{"compound": "amorphous InGaZnO4", "system": "In atom (bonded to 6 O; 3.25 Å from the defect) at interstitial H (charge -1; as H on metal; nearest metals Zn at 1.6 Å, Zn at 1.8 Å, Ga at 2.6 Å, Zn at 2.7 Å and In at 3.2 Å)", "method": "r²SCAN", "remark": "such values missed their lab check, which had only other elements; a learned potential made the glass; usually not the lowest form at this charge", "¹¹⁵In quadrupolar coupling constant C_Q [MHz]": -198, "EFG asymmetry parameter η": 0.18}